A (1 1 1)-oriented surface of Si (elemental silicon) (d_slab = 12.6 Å, hydrogen termination) was studied in DFT (PBEsol), where its slab thickness between the outermost non-H nuclei equals 10.13 Å and its d_min (non-H atoms only) equals 2.344 Å.
A (10-11)-oriented surface of hexagonal-diamond germanium (d_slab = 17.1 Å, hydrogen termination) was studied in DFT (PBE), where its slab thickness between the outermost non-H nuclei equals 16.88 Å and its d_min (non-H atoms only) equals 2.467 Å.
A (11-20)-oriented surface of hexagonal ordered Si0.5Ge0.5 [No. 187] (d_slab = 5.9 Å, hydrogen termination) was studied in r2SCAN meta-GGA, where its slab thickness between the outermost non-H nuclei equals 3.863 Å and its d_min (non-H atoms only) equals 2.355 Å.
A (10-10)-oriented surface of 2H-carborundum (d_slab = 5.4 Å, hydrogen termination) was studied in DFT (PBE), where its slab thickness between the outermost non-H nuclei equals 3.522 Å and its d_min (non-H atoms only) equals 1.881 Å.
Within DFT (PBE), the (100) surface of SnSi [Pmma] (8.6 Å film, hydrogen-capped) is found to have a slab thickness between the outermost non-H nuclei of 6.722 Å and a d_min (non-H atoms only) of 2.367 Å.
Within r2SCAN meta-GGA, a (1 0 0)-oriented surface of orthorhombic ordered Sn0.5Ge0.5 [No. 53] (d_slab = 4.3 Å, hydrogen termination) is found to have a slab thickness between the outermost non-H nuclei of 2.233 Å and a d_min (non-H atoms only) of 2.434 Å.